First-principles data

| crystal | space group | method | shear modulus [GPa] | Young's modulus [GPa] | Poisson ratio | density [g/cm³] | hydrostatic bulk modulus [GPa] | universal anisotropy index | experimental value |
|---|---|---|---|---|---|---|---|---|---|
| Hf3Ni2CuZn3 | P-62m | r2SCAN meta-GGA | 64.8 | 170 | 0.31 | 11.1 | 149 | 0.82 | - |
| CuNbNiZn | F-43m, #216 | r2SCAN meta-GGA | 57.4 | 156 | 0.36 | 8.81 | 183 | 2.4 | - |
| LiMgPdSb | F-43m, #216 | r2SCAN meta-GGA | 23.5 | 64.2 | 0.37 | 6.27 | 79.4 | 15 | - |
| B2Co5Hf2Mn | P4/mbm, #127 | r2SCAN meta-GGA | 134 | 333 | 0.24 | 10.7 | 215 | 0.11 | - |
| HfMnRhTi | P4mm, #99 | r2SCAN meta-GGA | 89.4 | 232 | 0.30 | 10.6 | 194 | 0.36 | - |
| GeO5SrZr | C2/c, #15 | r2SCAN meta-GGA | 46.8 | 122 | 0.31 | 4.87 | 102 | 3.5 | - |
| GaLaRh2Si | P4/nmm, #129 | r2SCAN meta-GGA | 41.4 | 113 | 0.37 | 8.14 | 140 | 0.48 | - |
| ErIrSi | Pnma, #62 | r2SCAN meta-GGA | 85.4 | 218 | 0.28 | 12.3 | 162 | 0.49 | - |
| cubic Laves phase Au2Pb | - | r2SCAN meta-GGA | 22.3 | 62.1 | 0.39 | 15.3 | 95.9 | 0.00 | - |
| In3RuSn2Y3 | P-62m, #189 | r2SCAN meta-GGA | 45.4 | 113 | 0.25 | 7.22 | 75.3 | 0.19 | - |
| Ti3Pd2Cu | Cmmm | r2SCAN meta-GGA | 55.7 | 149 | 0.34 | 7.75 | 151 | 1.3 | - |
| BS3Sm | Pna2_1, #33 | r2SCAN meta-GGA | 26.5 | 69.4 | 0.31 | 4.30 | 59.4 | 1.6 | - |
| CoCrIrMo | Pmmm, #47 | r2SCAN meta-GGA | 121 | 303 | 0.26 | 12.5 | 207 | 1.0 | - |
| (NH4)2Cu2P6O18·8H2O | P-1, #2 | r2SCAN+rVV10 | 15.7 | 41.4 | 0.31 | 2.39 | 35.7 | 1.3 | - |
| Au3In6Sr2 | P-62m, #189 | r2SCAN meta-GGA | 22.2 | 59.2 | 0.33 | 8.46 | 58.5 | 0.05 | - |
| ScTi3 | Cmcm, #63 | r2SCAN meta-GGA | 52.2 | 133 | 0.27 | 4.16 | 96.6 | 0.03 | - |
| Ta2Nb3B6 | Cmmm | r2SCAN meta-GGA | 220 | 527 | 0.20 | 9.92 | 290 | 0.11 | - |
| Mg2S4Zr | P4_122, #91 | r2SCAN meta-GGA | 26.7 | 71.3 | 0.33 | 2.93 | 71.0 | 0.95 | - |
| Ag2AuCa8 | C2/m, #12 | r2SCAN meta-GGA | 8.0 | 21.6 | 0.35 | 3.23 | 23.6 | 4.1 | - |
| O2Ti | Pnma, #62 | r2SCAN meta-GGA | 23.0 | 52.1 | 0.13 | 2.70 | 11.9 | 7.5 | O2Ti (phase not stated): shear modulus 111.5 GPa (ceramic, pore-free); O2Ti (rutile, P42/mnm): Young's modulus 290 GPa, Poisson's ratio 0.278 (single crystal, 298 K, Hill average from single-crystal constants, ultrasonic pulse), density 4.24 g/cm³, bulk modulus 222 GPa (298 K) |
| Mg2Sn3O8 | P63mc | r2SCAN meta-GGA | 62.8 | 163 | 0.29 | 5.61 | 121 | 0.88 | - |
| Zr3Ir2PdAl3 | P-62m | r2SCAN meta-GGA | 63.1 | 168 | 0.33 | 8.96 | 166 | 2.0 | - |
| B6LaMo2 | Immm, #71 | r2SCAN meta-GGA | 162 | 396 | 0.22 | 6.80 | 236 | 0.42 | - |
| FeIr4La2P3 | P-4m2, #115 | r2SCAN meta-GGA | 91.4 | 236 | 0.29 | 11.7 | 186 | 0.07 | - |